Simulation summary

r2SCAN+rVV10 on rescaled rev-vdW-DF2 geometries predicts that Mn in place of one Cu atom 2.1 Å below the Cu(111) surface (remark: the same calculation in rev-vdW-DF2 missed its lab check on pure metals) has an energy of substituting a free manganese atom for copper, with the removed atom going to solid copper of -3.35 eV and an E_seg (vs. equivalent site 4.1 Å deep, negative when this site is preferred) of 0.01 eV.

LAK on r2SCAN geometries gives an O atom (neighbours Ga at 1.86 Å (which has 4 O), Zn at 1.95 Å (3 O), In at 2.10 Å (5 O); 2.91 Å from the defect) at an O vacancy (charge +1; the missing O was bonded to 2 Ga and 1 Zn; nearest metals Ga at 1.9 Å, Zn at 1.9 Å, Ga at 1.9 Å, Ga at 3.1 Å and Ga at 3.3 Å) in amorphous In-Ga-Zn-O (In:Ga:Zn = 1:2:1) (remark: a learned potential made the glass; the structure isn't a minimum in HSE06; this form is never the stable one in HSE06) a s-like net spin within the atom's PAW radius of 0.002 electrons and a p-projected spin density integrated over the atomic PAW sphere of 0.032 electrons.

r2SCAN meta-GGA gives Te at the C position in zinc-blende silicon carbide (charge +2) a Te displacement from the ideal lattice site of 0.00 Å.

r2SCAN meta-GGA gives a (0001)-oriented surface of hexagonal ruthenium (Ru) (P63/mmc) (17.0 Å slab, relaxed in the 1×1 cell, cut between atomic planes 2.13 Å apart, for the outermost Ru atom) an outward displacement from the ideal bulk position of -0.08 Å, a displacement parallel to the surface from the ideal bulk site of 0.00 Å, a q_Bader of -0.06 e and a shortest Ru-Ru interatomic distance of 2.574 Å.

RPBE predicts that a single H adatom on Co(0001) (remark: not checked against measurements) has an adatom adsorption energy E_ads (gas-phase atom as zero, negative if bound) of -2.690 eV.

r2SCAN meta-GGA gives lanthanum-doped wurtzite AlN (16.7% of cation sites) (stress-free, one quasi-random Al40La8N48 cell, lowest unconstrained path found for polarization reversal in 48 formula units) (remark: not checked against measurements) an energy barrier to polarisation reversal, ΔE_b of 40.4 meV per formula unit.

HSE06 on r2SCAN geometries predicts that an O atom (bonded to 2 Ga and 1 Zn at 1.86 to 1.94 Å) in non-crystalline Ga-Zn oxide of metal composition Ga:Zn = 5:1 (defect-free, quenched sample 2) (remark: such values missed their lab check; a learned potential made the glass) has a ¹⁷O quadrupole coupling constant (C_Q) of 5.81 MHz.

transition-state theory on optB88-vdW//r2SCAN+rVV10 gives the reaction Hf(NMe2)4 → C8H23HfN4* + H* (by C-H scission; Hf(NMe2)4 = tetrakis(dimethylamido)hafnium) at a full inhibitor layer of ethanethiol (bound by EtSH → C2H5S* + ½ H2; 6.1 per nm²), less one molecule per cell, on bare W(110) (1.48 nm² cell, gas at 10 Pa) (remark: not checked against measurements; the inhibitors move aside, over an unknown barrier; with estimated vibrations) an activation energy of the reaction from the adsorbed state, from the local Arrhenius slope at 250 °C of 0.82 eV, a log10 of the first-order rate constant for reaction of the adsorbed species, in s⁻¹, at 250 °C of 0.6, a log10(k_−1/s⁻¹) for the reverse step at 250 °C of 3.9 and a lg of the reactive collision probability at the surface at 250 °C of -12.7.